Calculated properties

* Bi2GeO5 [Pnma]: r2SCAN shifted to the HSE06 gap refractive index at 589 nm for light polarized along a 2.21, refractive index along the b axis at 589 nm 2.29, n_c(589 nm) 2.19
* Ni8BaAs4 [I4/m]: DFT-r2SCAN rigidity modulus 54.0 GPa, Young's modulus 142 GPa, Poisson ratio 0.32, ρ 7.83 g/cm3, bulk modulus B 128 GPa, A_U 0.25
* Na2GeAs2 [Ibam]: r2SCAN+rVV10 mean atomic volume 24.7 A^3/atom
* PaMn2O6 [I4/mmm]: DFT-r2SCAN average spin moment per Mn atom including induced moments 3.43 μB
* ThV2O7·2H2O [P-1]: DFT-r2SCAN band-gap shift per unit pressure 0.3 meV/GPa, calculated hydrostatic deformation potential of the gap (dE_g/dlnV) -0.01 eV, calculated direct-gap volume deformation potential a_V 0.21 eV, bulk modulus B 49.8 GPa
* BaCaS2 [R-3m]: r2SCAN+rVV10 effective mass of holes in the a–b plane 0.99 m_e, c-axis hole effective mass 0.76 m_e
* Pd15Ga4Bi [P4/mmm]: DFT-r2SCAN number of 4d electrons per palladium atom in filled states 9.3, occupied Pd 4d band centre relative to E_F -2.69 eV, number of 4s electrons per gallium atom in filled states 1.2, occupied Ga 4s band centre relative to E_F -6.44 eV, number of 4p electrons per gallium atom in filled states 1.9, occupied Ga 4p band centre relative to E_F -3.82 eV
* InPt3Sr2Ge4 [P-4m2]: DFT-r2SCAN bare conduction-electron plasma energy E_p 4.82 eV, lowest unscreened intraband plasma energy over electric-field directions 3.79 eV, lowest bulk plasmon energy 13.49 eV, localised surface plasmon Q factor (−ε_1/ε_2) for 633 nm light 0.17, opaque-surface solar absorptance α_sol 42 %, daylight transmittance of a 10 nm film 32 %
* NH4V3O7 [P-1]: r2SCAN+U+rVV10 mean N Bader volume 14.7 Å3, mean H Bader volume 2.7 Å3, mean V Bader volume 7.0 Å3, mean O Bader volume 14.1 Å3
* VU2K2Se6 [C2/m]: DFT-HSE06 calculated smallest valence-to-conduction band separation at the same k-point 1.85 eV
* ZnLiFrTe2 [I-4m2]: r2SCAN+rVV10 m_e* (DOS) 0.19 m_e, effective density of states at the conduction band edge at 300 K 2.1e+18 cm⁻³, spacing of the two lowest CBs 1.11 eV, effective mass (holes) 0.83 m_e, hole density-of-states effective mass 2.0 m_e, N_V (300 K) 7.3e+19 cm⁻³
* MgY3La4 [P4/mmm]: DFT-r2SCAN D(E_F) 0.93 per eV per atom
* hexagonal Li3Sb [P63/mmc]: DFT-r2SCAN bulk modulus B 30 GPa
* Co2HfY [P4/mmm]: DFT-r2SCAN minimum Hf–Co interatomic distance 2.72 Å, minimum Y–Co interatomic distance 2.95 Å
* CuGd2RbS4 [Cmcm]: DFT-HSE06 calculated smallest valence-to-conduction band separation at the same k-point 2.09 eV
* Ga4Pt4Sc3 [Immm]: DFT-r2SCAN ε_1 at 633 nm -0.92, dielectric loss factor ε″ at 633 nm wavelength 17